DFT results

Task: estimate the r2SCAN result for the (100) surface of MnP-type WP (Pnma) (8.5 Å film).
Answer: DOS near E$_{F}$ (about ±0.2 eV) 0.507 states/eV per atom

Q: What does B3LYP give for alpha-cristobalite-like CO$_{2}$?
A: The computed energy band gap is 9.16 eV.